When a C atom (in C9H17N2O3Zr; bonded to H, 2 C and Zr; C-C 1.42 to 1.49 Å, C-Zr 2.43 Å; one of 2 alike) of the adsorbed product of the step O-Zr(C5H5)(NMe2)2* + O3 → O-Zr(NMe2)2(C5H5O3)* (earlier: ZrCp(NMe2)3 binds at O-H and loses NMe2 as HNMe2) on SiO2(101) (α-cristobalite, single SiOH: 4.9 nm⁻²) (adsorbed at a surface density of 0.61 × 10¹⁴ per cm²) is calculated with PBEsol ΔSCF on r2SCAN+rVV10 geometries (remark: not checked against measurements; the product may have lower forms), the ΔBE(C 1s) vs. gas-phase ZrCp(NMe2)3 C bonded to H, 2 C and Zr is 0.04 eV.